Simulation summary

When the lanthanum rhodium tin germanide La3RhSn3Ge2 (P-62m) is calculated with r2SCAN meta-GGA, the ratio of absorption cross-section to particle volume for a small sphere suspended in water at wavelengths of 400 to 700 nm is 13 μm²/μm³ and the ratio of absorption cross-section to particle volume for a small sphere suspended in water at wavelengths of 700 to 1350 nm is 5.4 μm²/μm³.